Calculated properties

Pb at the In position in InAlO3 (space group R32) (1 in 8) was studied in vdW-DF-cx, where its total spin moment m_s of the cell equals 0.926 μ_B and its maximum spin magnetic moment on a single atom equals 0.210 μ_B.
Cu at the Ni position in half-Heusler zirconium nickel tin (space group F-43m) (25% Cu) was studied in PBEsol (remark: doubtful), where its total spin moment m_s of the cell equals 0.277 μ_B and its maximum spin magnetic moment on a single atom equals 0.025 μ_B.
Within PBEsol, Te substituting for Br in Cs2ClBr (space group P4/mmm) (under +1.2% of biaxial strain in the (001) plane, 1 in 8) is found to have a total spin moment m_s of the cell of 1 μ_B and a maximum spin magnetic moment on a single atom of 0.331 μ_B.
Within LDA, P substituting for S (site 1 of 5) in Zn6S5Se (space group Cm) (1 in 10) (remark: doubtful) is found to have a total spin moment m_s of the cell of 0.000 μ_B and a maximum spin magnetic moment on a single atom of 0.000 μ_B.
Within PBEsol, Nb at the Ti position in TiGeO4 (space group C2/c) (1 in 4) (remark: doubtful: it relaxed to a cell whose proportions differ from the given one's by over 8%) is found to have a total spin moment m_s of the cell of 1 μ_B and a maximum spin magnetic moment on a single atom of 0.232 μ_B.
Nb substituting for Ge (site 1 of 2) in Ge3Si3N8 (space group C2) (1 in 6) was studied in PBEsol, where its total spin moment m_s of the cell equals 1 μ_B and its maximum spin magnetic moment on a single atom equals 0.608 μ_B.
Within LDA, a neutral interstitial C atom in NiPS3 (nickel thiophosphate) (space group C2/m) (30-atom cell) is found to have a total spin moment m_s of the cell of 0.025 μ_B and a maximum spin magnetic moment on a single atom of 0.932 μ_B.
A neutral vacant Y site (site 2 of 2) in Y2TaNbO8 (space group C2) (24-atom cell) was studied in TPSS, where its total spin moment m_s of the cell equals 2.999 μ_B and its maximum spin magnetic moment on a single atom equals 0.542 μ_B.
A neutral vacant N site (site 3 of 4) in ordered Ge1.5Sn1.5N4 (space group C2) (28-atom cell) was studied in r2SCAN, where its total spin moment m_s of the cell equals 1 μ_B and its maximum spin magnetic moment on a single atom equals 0.089 μ_B.
Within PBEsol, Se at the Cl position in ordered Cs0.5Rb0.5Cl (space group P4/mmm) (1 in 16) is found to have a total spin moment m_s of the cell of 0.998 μ_B.
Within HSE03, Bi at the Ti position (site 2 of 2) in HfWTi2O8 (space group Cmm2) (1 in 4) is found to have a total spin moment m_s of the cell of 3 μ_B and a maximum spin magnetic moment on a single atom of 0.562 μ_B.
Within WC, B at the C position in calcite-type cobalt(II) carbonate (12.5% B) (remark: not the ground state) is found to have a total spin moment m_s of the cell of 25 μ_B and a maximum spin magnetic moment on a single atom of 2.615 μ_B.